Calculated properties

Formula & Space group & Case & Functional & Remark & Result & experiment \\
\hline
BaSrZr2O6 & P4/mmm & +2.4% biaxial strain in the (001) plane & r²SCAN & - & strain along the (001) plane normal -1.091 % & - \\
tetragonal zinc manganite & I4$_1$/amd, no. 141 & - & PBE+U & not the ground state & largest local magnetic moment (spin contribution) 3.785 μ_B & - \\
monoclinic Co$_2$SbAsS$_2$ & P2$_1$, no. 4 & +1.6% isotropic strain within the (001) plane & PBE & - & atomic volume 16 A^3/atom & - \\
rhombohedral GaAlAsSb & R3m, no. 160 & under uniaxial strain of +0.5% in the [0001] direction & PBEsol & - & strain-induced change in total energy 0.195 meV/atom; stress along the uniaxial loading direction (positive for tension) 0.549 GPa & - \\
tetragonal ordered In$_{0.75}$Ga$_{0.25}$S & I422, no. 97 & pressure: 0.5 GPa & HSEsol & - & computed smallest direct gap 0.645 eV & - \\
tetragonal Mn$_3$SnN & P$\bar{4}$m2, no. 115 & - & r²SCAN & - & density of states within about 0.4 eV of the Fermi energy 0.707 states/eV per atom; largest local magnetic moment (spin contribution) 3.256 μ_B & Mn3SnN (T1 tetragonal (c/a > 1)): ordered moment 3.5 μB (for Mn, Mn(III) site, approximate, preliminary data, neutron diffraction) \\
Te & Pm-3m & at 3 GPa & LDA & - & density of states within about 0.2 eV of the Fermi energy 0.537 states/eV per atom & - \\
cubic perovskite CaHfO3 & Pm-3m & - & RPBE & - & computed smallest direct gap 4.056 eV & - \\